Computed values

| crystal | space group | case | functional | result |
|---|---|---|---|---|
| SnY₄SbSeS | P2/m | - | DFT (PBEsol) | polycrystalline longitudinal sound velocity 4.655 km s⁻¹; vt (polycrystal) 2.644 km s⁻¹; elastic Debye temperature θD 298.4 K |
| Nb₂Ti₃C₂N₃(110) | I4/mmm | 8.6 Å thick layer | DFT (PBEsol) | E_surf 1.6 J m⁻² |
| Ca₂SrTe₃ | P3̄m1 | - | hybrid DFT (HSE06) | calculated band gap 2.4 eV |
| GaIn₅P₆ | C222 | neutral indium vacancy (site 3 of 3), 24-atom cell, chemical potentials of the pure elements | MACE-MPA-0+D3(BJ) (machine-learned potential) | E_f 2.9 eV |
| rock-salt TiC | - | chromium atom occupying a titanium lattice site, 12.5% Cr-doped | hybrid DFT (HSE06) | density of states within about 0.4 eV of the Fermi energy 0.239 states/eV per atom; DOS spin polarization near EF 58.77 %; total spin magnetic moment of the cell 2.286 Bohr magnetons; largest atomic spin magnetic moment 2.257 Bohr magnetons |
| InGaAlN3 | Cc | Zn substituting for In, 1 in 6 | DFT (r2SCAN) | calculated maximum bandgap in the neighbourhood of the Fermi energy 2.221 eV; calculated ε(lowest unoccupied) − ε(highest occupied) 0.000 eV |
| InSc₂Se(112̄0) | P6₃/mmc | 3.6 Å thick layer | DFT (r2SCAN) | ⟨dNN⟩ 2.698 Å; separation of the film's two opposite outermost atomic planes 2.499 Å; minimum interatomic distance 2.646 Å |
| OsRuP4 | P2/m | - | DFT (PBEsol) | formation energy -0.7 eV atom⁻¹ |